Calculated properties

Crystal	System	Theory	Remark	Result
clean TiN(100) surface	ordered monolayer of the phosphonic acid C7H9O3P (R-PO(OH)2 → RPO3H* + ½ H2, R = benzyl), 1-molecule cell, 3.74 molecules/nm²	rev-vdW-DF2	-	average number of molecule–surface bonds 2 per molecule; average adsorbate–substrate bond length d(O–Ti) 2.08 Å
pristine m-ZrO2(-111)	ordered monolayer of the carboxylic acid C7HF5O2 (R-COOH → RCOO* + H*, R = pentafluorophenyl, H* on a surface anion), 1-molecule cell, 2.25 molecules/nm²	rev-vdW-DF2	-	average number of molecule–surface bonds 2 per molecule; average adsorbate–substrate bond length d(O–Zr) 2.23 Å
bare Au(111)	ordered monolayer of the sulfonic acid C6H6O3S (R-SO3H → RSO3* + ½ H2, R = phenyl), 3.92 molecules per nm², 2 per cell	rev-vdW-DF2	without the herringbone reconstruction	average number of molecule–surface bonds 3 per molecule; average adsorbate–substrate bond length d(O–Au) 2.38 Å
pristine Ag(111)	ordered monolayer of the phosphonic acid C2H7O3P (R-PO(OH)2 → RPO3H* + ½ H2, R = ethyl), 2-molecule cell, 3.97 molecules/nm²	rev-vdW-DF2	-	average number of molecule–surface bonds 2.5 per molecule; average adsorbate–substrate bond length d(O–Ag) 2.36 Å
pristine Ti(0001)	ordered monolayer of the thiol C6H6S (R-SH → RS* + ½ H2, R = phenyl), 1-molecule cell, 3.37 molecules/nm²	rev-vdW-DF2	r2SCAN+rVV10's magnetism here may be an artefact; a ring has leant over, and binds through its carbons; without spin, though the layer may be magnetic	average number of molecule–surface bonds 8 per molecule; average adsorbate–substrate bond length d(C–Ti) 2.29 Å; average adsorbate–substrate bond length d(S–Ti) 2.49 Å
clean Cu2O(111) surface	ordered monolayer of the carboxylic acid C5H10O2 (R-COOH → RCOO* + H*, R = butyl, H* on a surface anion), 3-molecule cell, 4.84 molecules/nm²	rev-vdW-DF2	a non-stoichiometric surface may be more stable; not every molecule is bonded to the surface; protons moved, so the layer isn't quite the equation's product; includes a rearrangement of the surface	average number of molecule–surface bonds 0.67 per molecule
bare w-ZnO(10-10)	ordered monolayer of the amine C6H7N (R-NH2 → RNH2*, R = phenyl), 1-molecule cell, 2.98 molecules/nm²	rev-vdW-DF2	-	average number of molecule–surface bonds 1 per molecule; length of the bond between the molecule's nitrogen atom and the surface zinc atom 2.09 Å
clean GaN(10-10) surface	ordered monolayer of the thiol C12H10S (R-SH → RS* + H*, R = biphenyl-4-yl, H* on a surface anion), 2-molecule cell, 4.06 molecules/nm²	rev-vdW-DF2	-	average number of molecule–surface bonds 1.5 per molecule; average adsorbate–substrate bond length d(S–Ga) 2.41 Å